First-principles data

compound	symmetry	case	method	remark	result
UWB4	Cmmm	+3% biaxial strain in the (001) plane, other dimensions held	r²SCAN	doubtful	largest spin moment on one atom 1.949 μB; energy relative to the unstrained cell 32.04 meV/atom; mean in-plane stress, positive in tension 15.37 GPa
ZnMnF₄	P1̄, #2	-	PBEsol+U	not the ground state	largest spin moment on one atom 4.690 μB
Tl2CuNiCl6	P-3m1	-	HSE12s	-	largest spin moment on one atom 1.720 μB
ReF₆	P3̄1m, #162	-	EV93	-	largest spin moment on one atom 0.864 μB
IrF₄	Fdd2, #43	at 7.5 GPa	LDA	doubtful: the smearing may have much effect on the result	largest spin moment on one atom 0.678 μB
MnCaBaO₄	I4mm, #107	+1.5% [001] uniaxial strain	HSE	-	largest spin moment on one atom 2.703 μB
Ti₂CrTe₄	C2/m, #12	spiral magnetic structure, 120° turn angle	LDA	-	largest spin moment on one atom 2.550 μB; energy relative to the parallel start 33.85 meV per Cr atom
TiCsSe₂	C2/c, #15	-	LAK	-	largest spin moment on one atom 0.885 μB
VBaNaF₆	P312, #149	(0001) biaxial strain, ε∥ = +1%, ε⊥ = 0	r²SCAN	-	largest spin moment on one atom 1.859 μB; energy relative to the unstrained cell 0.627 meV/atom; mean in-plane stress, positive in tension 1.154 GPa
PbNiC2O6	R-3m	-	PBEsol+U	-	largest spin moment on one atom 1.764 μB
BaVCl6	R-3	spins up-up-down	LDA	-	largest spin moment on one atom 0.981 μB; energy relative to the parallel start 45.17 meV per V atom
PtCo₂	C2/m, #12	up-up-down-down magnetic structure	r²SCAN	-	largest spin moment on one atom 1.977 μB; energy relative to the parallel start 286.5 meV per Co atom